[LAK on r²SCAN geometries] amorphous indium gallium zinc oxide with an atomic ratio of In:Ga:Zn = 1:4:1, O atom (bonded to 1 In and 2 Ga; 3.93 Å from the defect) at an O vacancy (charge 0; the missing O was bonded to 1 In and 2 Ga; nearest metals Ga at 1.8 Å, In at 1.8 Å, Ga at 2.6 Å, Ga at 3.3 Å and Ga at 3.3 Å) (remark: such values missed their lab check; a learned potential made the glass): quadrupole coupling C_Q of ¹⁷O = 5.86 MHz
[HSE06 on r²SCAN geometries] amorphous In-Ga oxide (In:Ga = 1:2), O atom (bonded to 1 In and 2 Ga; 3.53 Å from the defect) at interstitial H (charge -1; as H on metal; nearest metals Ga at 1.7 Å, Ga at 1.9 Å, In at 3.3 Å, Ga at 3.4 Å and Ga at 3.4 Å) (remark: such values missed their lab check; a learned potential made the glass; usually not the lowest form at this charge): quadrupole coupling C_Q of ¹⁷O = 5.18 MHz
[HSE06 on r²SCAN geometries] amorphous In-Ga-Zn oxide (In:Ga:Zn = 1:3:2), O atom (bonded to 2 Ga and 1 Zn; 3.01 Å from the defect) at an O vacancy holding one H (charge +1; as H on metal; the missing O was bonded to 1 Ga and 3 Zn; nearest metals Zn at 1.9 Å, Zn at 1.9 Å, Ga at 2.4 Å, Zn at 3.0 Å and Ga at 3.4 Å) (remark: such values missed their lab check; a learned potential made the glass): quadrupole coupling C_Q of ¹⁷O = 6.27 MHz
[LAK on r²SCAN geometries] amorphous In-Ga oxide (In:Ga = 1:5), O atom (bonded to 3 Ga; 1.68 Å from the defect) at interstitial H (charge +1; as a hydroxyl; nearest metals Ga at 2.5 Å, Ga at 2.6 Å, In at 2.8 Å, Ga at 2.8 Å and Ga at 2.8 Å) (remark: such values missed their lab check; a learned potential made the glass; includes a lasting rearrangement of the glass): quadrupole coupling C_Q of ¹⁷O = 3.06 MHz
[HSE06 on r²SCAN geometries] amorphous In-Ga oxide (In:Ga = 2:1), O atom (bonded to 4 In at 2.12 to 2.23 Å), defect-free, quenched sample 5 (remark: such values missed their lab check; a learned potential made the glass; the sign means little, as η is near 1): quadrupole coupling C_Q of ¹⁷O = -1.64 MHz
[HSE06 on r²SCAN geometries] In₂O₃ in the amorphous state, O atom (bonded to 4 In; 3.01 Å from the defect) at an O vacancy holding two H (charge 0; as two H on metals; the missing O was bonded to 3 In; nearest metals In at 2.2 Å, In at 2.3 Å, In at 2.4 Å, In at 3.2 Å and In at 3.2 Å) (remark: such values missed their lab check; a learned potential made the glass): quadrupole coupling C_Q of ¹⁷O = -2.37 MHz
[LAK on r²SCAN geometries] amorphous indium gallium zinc oxide with an atomic ratio of In:Ga:Zn = 3:2:1, O atom (bonded to 2 In and 2 Zn; to 3 In and 2 Zn without the defect; 3.05 Å from the defect) at an O vacancy (charge +2; the missing O was bonded to 3 In and 1 Zn; nearest metals In at 2.3 Å, In at 2.3 Å, Zn at 2.5 Å, In at 2.5 Å and Ga at 3.4 Å) (remark: such values missed their lab check; a learned potential made the glass; includes a lasting rearrangement of the glass): quadrupole coupling C_Q of ¹⁷O = -3.50 MHz
[DFT-r2SCAN] InGaZnO₄ in the amorphous state, O atom (bonded to 2 In and 2 Zn; 3.44 Å from the defect) at interstitial H (charge +1; as a hydroxyl; nearest metals Zn at 2.6 Å, In at 2.6 Å, Ga at 2.6 Å, In at 2.7 Å and Zn at 2.8 Å) (remark: such values missed their lab check; a learned potential made the glass; includes a lasting rearrangement of the glass; the sign means little, as η is near 1): quadrupole coupling C_Q of ¹⁷O = -3.34 MHz, field-gradient asymmetry η = 0.91
[LAK on r²SCAN geometries] amorphous In-Zn oxide (In:Zn = 1:5), O atom (bonded to 2 In and 1 Zn; 3.48 Å from the defect) at interstitial H (charge +1; as a hydroxyl; nearest metals Zn at 2.3 Å, Zn at 2.4 Å, In at 2.5 Å, In at 2.7 Å and Zn at 2.9 Å) (remark: such values missed their lab check; a learned potential made the glass): quadrupole coupling C_Q of ¹⁷O = 4.35 MHz
[DFT-r2SCAN] amorphous Ga-Zn oxide (Ga:Zn = 1:1), O atom (bonded to 1 Ga and 3 Zn at 1.90 to 1.98 Å), defect-free, quenched sample 6 (remark: such values missed their lab check; a learned potential made the glass): quadrupole coupling C_Q of ¹⁷O = 2.72 MHz, field-gradient asymmetry η = 0.53
[DFT-r2SCAN] amorphous Ga-Zn-O with Ga:Zn = 2:1, O atom (bonded to 1 Ga and 2 Zn at 1.83 to 1.96 Å), pristine structure from quench run 7 (remark: such values missed their lab check; a learned potential made the glass): quadrupole coupling C_Q of ¹⁷O = 5.30 MHz, field-gradient asymmetry η = 0.31
[HSE06 on r²SCAN geometries] amorphous In-Zn oxide (In:Zn = 5:1), O atom (bonded to 3 In and 1 Zn at 2.05 to 2.15 Å), defect-free, quenched sample 7 (remark: such values missed their lab check; a learned potential made the glass): quadrupole coupling C_Q of ¹⁷O = 3.08 MHz
[DFT-r2SCAN] amorphous In-Zn-O with In:Zn = 1:2, O atom (bonded to 2 In and 2 Zn at 2.01 to 2.24 Å), pristine structure from quench run 3 (remark: such values missed their lab check; a learned potential made the glass): quadrupole coupling C_Q of ¹⁷O = -1.40 MHz, field-gradient asymmetry η = 0.85
[LAK on r²SCAN geometries] amorphous Ga-Zn oxide (Ga:Zn = 5:1), O atom (bonded to 3 Ga; 3.80 Å from the defect) at an O vacancy (charge 0; the missing O was bonded to 3 Ga; nearest metals Ga at 1.6 Å, Ga at 1.7 Å, Ga at 2.1 Å, Zn at 2.8 Å and Ga at 3.0 Å) (remark: such values missed their lab check; a learned potential made the glass): quadrupole coupling C_Q of ¹⁷O = 5.03 MHz
[LAK on r²SCAN geometries] amorphous indium gallium zinc oxide with an atomic ratio of In:Ga:Zn = 1:3:6, O atom (bonded to 2 Ga and 1 Zn; 3.04 Å from the defect) at an O vacancy (charge 0; the missing O was bonded to 1 Ga and 3 Zn; nearest metals Ga at 1.6 Å, Zn at 1.6 Å, Zn at 2.1 Å, Zn at 2.4 Å and Ga at 3.4 Å) (remark: such values missed their lab check; a learned potential made the glass): quadrupole coupling C_Q of ¹⁷O = 4.86 MHz
[HSE06 on r²SCAN geometries] amorphous In-Ga-Zn oxide (In:Ga:Zn = 2:3:1), O atom (bonded to 2 In and 2 Zn at 1.94 to 2.35 Å), defect-free, quenched sample 4 (remark: such values missed their lab check; a learned potential made the glass): quadrupole coupling C_Q of ¹⁷O = -3.35 MHz
[DFT-r2SCAN] amorphous In-Zn-O with In:Zn = 2:1, O atom (bonded to 3 In and 1 Zn; 3.00 Å from the defect) at interstitial H (charge -1; as H on metal; nearest metals In at 1.8 Å, In at 1.8 Å, In at 3.2 Å, In at 3.5 Å and In at 3.6 Å) (remark: such values missed their lab check; a learned potential made the glass; usually not the lowest form at this charge; includes a lasting rearrangement of the glass): quadrupole coupling C_Q of ¹⁷O = 3.61 MHz, field-gradient asymmetry η = 0.44
[HSE06 on r²SCAN geometries] amorphous In-Ga-Zn oxide (In:Ga:Zn = 1:2:1), O atom (bonded to 1 In, 1 Ga and 1 Zn; 3.82 Å from the defect) at an O vacancy holding one H (charge +1; as H on metal; the missing O was bonded to 1 In and 2 Zn; nearest metals Zn at 1.9 Å, In at 1.9 Å, Zn at 1.9 Å, Ga at 3.5 Å and Ga at 3.7 Å) (remark: such values missed their lab check; a learned potential made the glass; includes a lasting rearrangement of the glass): quadrupole coupling C_Q of ¹⁷O = 5.31 MHz
[LAK on r²SCAN geometries] amorphous In-Ga-O with In:Ga = 3:1, O atom (bonded to 4 In; 3.91 Å from the defect) at an O vacancy holding one H (charge +1; as H on metal; the missing O was bonded to 3 In and 1 Ga; nearest metals In at 2.1 Å, Ga at 2.2 Å, In at 2.2 Å, In at 2.5 Å and In at 3.4 Å) (remark: such values missed their lab check; a learned potential made the glass): quadrupole coupling C_Q of ¹⁷O = -1.22 MHz
[LAK on r²SCAN geometries] Ga₂O₃ in the amorphous state, O atom (bonded to 3 Ga; 3.66 Å from the defect) at interstitial H (charge -1; as H on metal; nearest metals Ga at 1.5 Å, Ga at 2.2 Å, Ga at 2.7 Å, Ga at 2.8 Å and Ga at 2.9 Å) (remark: such values missed their lab check; a learned potential made the glass; usually not the lowest form at this charge): quadrupole coupling C_Q of ¹⁷O = 5.64 MHz
[DFT-r2SCAN] amorphous Ga-Zn-O with Ga:Zn = 1:5, O atom (bonded to 4 Zn at 1.95 to 2.14 Å), pristine structure from quench run 5 (remark: such values missed their lab check; a learned potential made the glass): quadrupole coupling C_Q of ¹⁷O = 1.60 MHz, field-gradient asymmetry η = 0.76
[DFT-r2SCAN] amorphous In-Ga-Zn oxide (In:Ga:Zn = 3:1:2), O atom (bonded to 2 In and 2 Zn; 2.96 Å from the defect) at an O vacancy (charge 0; the missing O was bonded to 2 In, 1 Ga and 1 Zn; nearest metals In at 1.7 Å, Ga at 1.8 Å, In at 2.7 Å, Zn at 2.7 Å and Ga at 3.6 Å) (remark: such values missed their lab check; a learned potential made the glass): quadrupole coupling C_Q of ¹⁷O = -3.99 MHz, field-gradient asymmetry η = 0.57
[LAK on r²SCAN geometries] amorphous indium gallium zinc oxide with an atomic ratio of In:Ga:Zn = 2:1:3, O atom (bonded to 1 In and 3 Zn; 2.00 Å from the defect) at interstitial H (charge +1; as a hydroxyl; nearest metals In at 2.5 Å, Zn at 2.6 Å, In at 2.6 Å, Zn at 2.7 Å and Zn at 2.8 Å) (remark: such values missed their lab check; a learned potential made the glass): quadrupole coupling C_Q of ¹⁷O = 2.31 MHz
[LAK on r²SCAN geometries] amorphous In-Ga-O with In:Ga = 1:1, O atom (bonded to 1 In and 2 Ga; to 2 In and 2 Ga without the defect; 2.91 Å from the defect) at interstitial H (charge -1; as a hydroxyl; nearest metals Ga at 2.3 Å, Ga at 2.6 Å, In at 2.6 Å, Ga at 2.6 Å and In at 2.7 Å) (remark: such values missed their lab check; a learned potential made the glass; metals trap two of the electrons, and in HSE06 such forms are almost never as stable as charge +1; includes a lasting rearrangement of the glass): quadrupole coupling C_Q of ¹⁷O = 4.93 MHz
[DFT-r2SCAN] amorphous In-Zn-O with In:Zn = 1:1, O atom (bonded to 4 Zn; 2.72 Å from the defect) at interstitial H (charge -1; as H on metal; nearest metals Zn at 1.6 Å, In at 1.9 Å, Zn at 2.2 Å, In at 3.2 Å and In at 3.2 Å) (remark: such values missed their lab check; a learned potential made the glass; usually not the lowest form at this charge): quadrupole coupling C_Q of ¹⁷O = 2.75 MHz, field-gradient asymmetry η = 0.55
[DFT-r2SCAN] amorphous In-Zn-O with In:Zn = 1:3, O atom (bonded to 1 In and 3 Zn at 1.92 to 2.15 Å), pristine structure from quench run 6 (remark: such values missed their lab check; a learned potential made the glass): quadrupole coupling C_Q of ¹⁷O = 0.73 MHz, field-gradient asymmetry η = 0.66
[DFT-r2SCAN] amorphous Ga-Zn oxide (Ga:Zn = 1:2), O atom (bonded to 2 Ga and 2 Zn; 3.93 Å from the defect) at an O vacancy (charge 0; the missing O was bonded to 1 Ga and 2 Zn; nearest metals Zn at 1.3 Å, Ga at 1.6 Å, Zn at 1.7 Å, Zn at 3.4 Å and Ga at 3.5 Å) (remark: such values missed their lab check; a learned potential made the glass): quadrupole coupling C_Q of ¹⁷O = -4.03 MHz, field-gradient asymmetry η = 0.76
[LAK on r²SCAN geometries] amorphous indium gallium zinc oxide with an atomic ratio of In:Ga:Zn = 3:1:1, O atom (bonded to 3 In and 1 Zn; 3.50 Å from the defect) at interstitial H (charge +1; as a hydroxyl; nearest metals In at 2.6 Å, In at 2.6 Å, In at 2.6 Å, Ga at 2.7 Å and In at 2.8 Å) (remark: such values missed their lab check; a learned potential made the glass; includes a lasting rearrangement of the glass): quadrupole coupling C_Q of ¹⁷O = 2.12 MHz